Calculated properties

the surface reaction MoF3_ads → MoF2_ads + F_ads on single-crystal Mo(321) was studied in r2SCAN+rVV10//rev-vdW-DF2 (remark: the same calculation in rev-vdW-DF2 missed its lab check), where its activation barrier relative to the adsorbed reactant equals 0.13 eV.
Within RPBE//rev-vdW-DF2, the splitting of surface-bound NH into hydrogen and nitrogen adatoms on the (111) face of rhodium precovered with 4.0 carbon atoms per square nanometer (1.01 nm² surface supercell) (remark: the layer rearranges into a higher form than its reference, and a lower one may exist) is found to have an activation barrier relative to the adsorbed reactant of 1.24 eV.
Within rev-vdW-DF2, the reaction SiH3Cl* → SiH2Cl* + H* on Ni/Si-terminated NiSi(111) precovered with 2.6 Si per nm² (1.16 nm² cell) (remark: this method missed its lab check on clean surfaces' barriers) is found to have an activation barrier relative to the adsorbed reactant of 0.29 eV, a reverse activation energy relative to the separately adsorbed products of 1.00 eV and an apparent activation barrier, referenced to the gas-phase reactant of -0.05 eV.
Within rev-vdW-DF2, dissociation of adsorbed MoO2Br into MoO2* and Br* on Si-terminated t-MoSi2(112) (tetragonal) (remark: this method missed its lab check; the surface itself rearranges) is found to have an activation barrier relative to the adsorbed reactant of 0.18 eV.
Within optB88-vdW//rev-vdW-DF2, CH3CH2CH* ⟶ CH3CH2C* + H* at the Si-terminated (011) facet of IrSi (lattice constants b < a < c) (remark: the same calculation in rev-vdW-DF2 missed its lab check) is found to have an activation barrier relative to the adsorbed reactant of 1.20 eV.
Within RPBE//rev-vdW-DF2, the reaction Al(N(CH3)2)(CH3)* → Al(N(CH3)2)* + CH3* on W(110) is found to have an activation barrier relative to the adsorbed reactant of 0.89 eV.
Within RPBE//rev-vdW-DF2, the surface step cyclo[CH(SiI)CHCHCHCH]* → (Cp)* + SiI* on the Ru/Si-terminated CsCl-type RuSi(110) surface is found to have an activation barrier relative to the adsorbed reactant of 0.71 eV.
Within rev-vdW-DF2, the surface reaction HCOOH_ads → HCOO_ads + H_ads on single-crystal Ni(111) (remark: this method missed its lab check) is found to have an activation barrier relative to the adsorbed reactant of 0.37 eV and an apparent activation barrier, referenced to the gas-phase reactant of -0.30 eV.